First-principles data

Crystal & System & Functional & Remark & Result \\
\hline
isolated system of one neutral hydrogen atom and one neutral fluorine atom & lowest electronic state found, relative to the separate atoms & scalar-relativistic r2SCAN & not checked against measurements & interatomic potential energy U(r) at r = 0.25 Å 150.1 eV; interatomic potential energy U(r) at r = 0.3 Å 94.96 eV; interatomic potential energy U(r) at r = 0.35 Å 60.21 eV; interatomic potential energy U(r) at r = 0.4 Å 37.68 eV; interatomic potential energy U(r) at r = 0.45 Å 22.80 eV; interatomic potential energy U(r) at r = 0.5 Å 12.85 eV \\
F on O's site in amorphous InGaZnO4 (cooled at 3 K/ps) & Fermi level at the conduction band minimum, against ½F2 and ½O2 & DD-PBE0 & a learned potential made the glass; not checked against measurements; some sites trap no further electrons; some of its traps are shallow in r2SCAN, and may ionise in a larger cell & standard deviation of the formation energy over sites, charge state -1 0.58 eV \\
wet-etch step in which aqueous F⁻ breaks the Si-Br bond of SiH(SiH$_{3}$)$_{2}$-Br (a model cluster for silicon previously etched with a halogen) & 3 further explicit waters, etchant at 1 mol/L, associative path & r2SCAN-D4/SMD//B3LYP-D4 & this method missed its lab check & ΔG of the reactant complex vs. separated reactants (25 °C) 31.0 kJ/mol; ΔG(separated reactants → intermediate adduct) at 25 °C -36.6 kJ/mol; ΔG(separated reactants → product complex) at 25 °C -44.5 kJ/mol \\
reaction CH$_{3}$CH* → CH$_{3}$* + CH* on Si-terminated PtSi(011) (axes b < a < c) & - & harmonic transition-state theory on rev-vdW-DF2 & this method missed its lab check on barriers; the surface itself rearranges & log₁₀(k_−1/s⁻¹), reverse step, per site with θ = 1 for each reacting adsorbate, T = 300 °C -7.1 \\
o-Hf$_{0.5}$Zr$_{0.5}$O$_{2}$(100) on a-SiO$_{2}$ & Hf atom (bonded to 7 O at 2.05 to 2.27 Å; 2.7 Å from the defect's centre; 4.0 Å into the orthorhombic Hf0.5Zr0.5O2 from the interface) at interstitial H (charge +1; 4.0 Å into the orthorhombic Hf0.5Zr0.5O2 from the interface) in a stack & r2SCAN ΔSCF on HSE06 geometries & atoms' shifts narrowly missed their lab check; one small model of the interface; the alloy is an ordered stand-in; the frozen core made Hf's shifts 21% too large in test molecules & Hf 4f core-level shift (CLS) referenced to the same atom in the defect-free cell 0.20 eV \\
amorphous Si$_{3}$N$_{4}$, surface groups: 4.3 NH$_{2}$/nm² + 4.3 NH/nm² & reaction [C2H3O2]* + Hf(NEtMe)4 → NEtMe* + [C2H3O2]Hf(NEtMe)3 (Hf(NEtMe)4 = tetrakis(ethylmethylamido)hafnium) at a full inhibitor layer of acetic acid (bound by AcOH + NH2* → C2H3O2* + NH3; 4.3 per nm²), less one molecule per cell,, 1.16 nm² cell & optB88-vdW//r2SCAN+rVV10 & not checked against measurements; its edge-sharing tetrahedra may be unusually reactive; one patch of a glass that a learned potential made; the slab has a lower form & E(adsorbed products) − E(separated reactants) -1.93 eV; reaction energy from the separated reactants to the separated products -0.71 eV \\
Al(CH$_{3}$)$_{2}$ on the (111) surface of nickel & - & rev-vdW-DF2 & some starts fell apart, so it may be short-lived & closest Al(ads)–Ni(surf) contact 2.35 Å; closest C(ads)–Ni(surf) contact 2.08 Å; r$_{max}$(Al–C), adsorbate-internal bonds 2.21 Å; r$_{max}$(C–H), adsorbate-internal bonds 1.11 Å \\
Cl occupying the oxygen site in amorphous 2:2:1 In-Ga-Zn oxide & at an O site originally bonded to Ga at 1.86 Å, In at 2.09 Å, In at 2.23 Å, Fermi level at the conduction band minimum, against ½Cl2 and ½O2 & HSE06 (relaxed in HSE06) & a learned potential made the glass; not checked against measurements; one site in one model & formation energy at charge +1 1.09 eV \\